Computed values

The recoil ejection of GeO from the surface of p(2×2)-reconstructed Ge(100) slab (initially adsorbate-free, tilted dimers) with O added at a surface density of 0.8 nm⁻² (kick along the outward normal to the group GeO as a whole with ligands that it shared with its neighbours, which has 2 Ge-Ge and 1 O-Ge bonds to the surface and whose Ge lies 0.07 Å below the highest atom, 1.28 nm² cell at 0 K) was studied in r2SCAN meta-GGA (remark: Bader's method divides the host's own bonds unreliably), where its initial Bader charge of the Ge recoil atom equals 0.64 e and its mean Bader charge on the bonded Ge neighbors before the kick equals 0.18 e.